Formula, Space group, Case, Theory, Conduction band minimum below the vacuum level [eV]
TiS₂I₂, -, ultrathin sheet, DFT-LDA, 5.3
GaAl₂N₃, -, "(010) thin film, ~14 Å slab cut parallel to the {110} planes of the cubic parent structure", r2SCAN meta-GGA, 3.1
(001) AuCuSeS₃ surface, P2₁/m, slab thickness = 7.6 Å, HSE03+SOC, 4.3
Hg3STe2, Imm2, "(100) surface, 8.9 Å film", DFT (PBEsol), 4.4